Relaxed structures from a DFT study of Ru(CH2CHCHCH2)(PhEt) adsorbed on Ru(0001) precovered with 5.0 O per nm²

They can include metastable forms and reference structures, such as a clean host or a free molecule. Learned potentials proposed many of the starting structures, and made any amorphous part.

A slab (C12H16O8Ru101), relaxed in rev-vdW-DF2 with the first 50 atoms held:
137
Lattice="13.5531 0 0 -6.7765 11.7373 0 0 0 27.5" pbc="T T F"
Ru 0 1.565 6
Ru 2.711 1.565 6
Ru 5.421 1.565 6
Ru 8.132 1.565 6
Ru 10.842 1.565 6
Ru -1.355 3.912 6
Ru 1.355 3.912 6
Ru 4.066 3.912 6
Ru 6.777 3.912 6
Ru 9.487 3.912 6
Ru -2.711 6.26 6
Ru 0 6.26 6
Ru 2.711 6.26 6
Ru 5.421 6.26 6
Ru 8.132 6.26 6
Ru -4.066 8.607 6
Ru -1.355 8.607 6
Ru 1.355 8.607 6
Ru 4.066 8.607 6
Ru 6.776 8.607 6
Ru -5.421 10.955 6
Ru -2.711 10.955 6
Ru 0 10.955 6
Ru 2.711 10.955 6
Ru 5.421 10.955 6
Ru 1.355 0.782 8.138
Ru 4.066 0.782 8.138
Ru 6.777 0.782 8.138
Ru 9.487 0.782 8.138
Ru 12.198 0.782 8.138
Ru 0 3.13 8.138
Ru 2.711 3.13 8.138
Ru 5.421 3.13 8.138
Ru 8.132 3.13 8.138
Ru 10.843 3.13 8.138
Ru -1.355 5.477 8.138
Ru 1.355 5.477 8.138
Ru 4.066 5.477 8.138
Ru 6.777 5.477 8.138
Ru 9.487 5.477 8.138
Ru -2.711 7.825 8.138
Ru 0 7.825 8.138
Ru 2.711 7.825 8.138
Ru 5.421 7.825 8.138
Ru 8.132 7.825 8.138
Ru -4.066 10.172 8.138
Ru -1.355 10.172 8.138
Ru 1.355 10.172 8.138
Ru 4.066 10.172 8.138
Ru 6.777 10.172 8.138
Ru 2.698 1.57 10.244
Ru 8.149 1.57 10.241
Ru 8.129 6.267 10.244
Ru -1.351 8.59 10.25
Ru 0.009 1.557 10.287
Ru 5.438 1.567 10.297
Ru 10.829 1.557 10.261
Ru -1.358 3.917 10.26
Ru 1.361 3.902 10.277
Ru 4.063 3.913 10.253
Ru 6.819 3.879 10.301
Ru 9.49 3.894 10.287
Ru -2.697 6.266 10.275
Ru -0.004 6.275 10.289
Ru 2.72 6.273 10.296
Ru 5.418 6.269 10.305
Ru -4.056 8.595 10.291
Ru 1.353 8.591 10.269
Ru 4.064 8.584 10.26
Ru 6.763 8.611 10.261
Ru 5.435 10.946 10.3
Ru -5.425 10.957 10.261
Ru -2.705 10.954 10.294
Ru -0.01 10.963 10.296
Ru 2.718 10.964 10.303
Ru 12.136 0.789 12.336
Ru 10.893 3.113 12.341
Ru 6.813 5.449 12.336
Ru 1.335 5.471 12.337
Ru 9.491 5.571 12.316
Ru 4.158 0.743 12.404
Ru 6.715 0.729 12.392
Ru 9.553 0.719 12.409
Ru 1.353 0.791 12.421
Ru -0.021 3.105 12.36
Ru 2.699 3.139 12.391
Ru 5.428 3.15 12.357
Ru 4.06 5.527 12.372
Ru -2.769 7.819 12.384
Ru 0.001 7.819 12.417
Ru 5.404 7.782 12.437
Ru 8.2 7.77 12.367
Ru -4.048 10.158 12.373
Ru 1.353 10.198 12.373
Ru 6.791 10.206 12.432
Ru -1.389 10.272 12.397
Ru 4.082 10.251 12.403
Ru -1.361 5.431 12.492
Ru 2.729 7.785 12.464
Ru 8.139 3.194 12.566
O 8.135 1.42 13.601
O 2.783 1.554 13.616
O 4.069 3.999 13.616
O 6.848 8.53 13.601
O -1.443 8.661 13.592
O 1.352 8.653 13.639
O 4.081 8.701 13.65
O -5.37 10.948 13.655
C 7.149 3.987 14.327
C 0.094 4.772 14.293
H 1.112 5.284 14.314
H 6.762 5.058 14.355
H 12.614 0.769 14.46
C 0.101 3.332 14.536
H 6.279 3.335 14.549
Ru 10.071 4.511 14.457
H 1.074 2.861 14.725
C -0.97 5.588 14.812
H 8.181 6.539 14.831
H -0.806 6.666 14.881
C -1.012 2.745 15.261
C 8.2 3.812 15.356
C 12.539 1.263 15.472
C 8.955 6.132 15.484
H 10.406 0.92 15.717
H 8.24 2.801 15.775
C -1.907 5.012 15.752
H -0.052 0.965 15.931
C -1.944 3.574 15.893
H 9.554 6.902 15.979
C 8.787 4.872 16.114
C 11.356 0.653 16.208
H 4.66 11.295 16.199
H -2.229 5.645 16.584
H 10.97 3.133 16.661
H 9.24 4.651 17.086
H 11.313 0.978 17.259
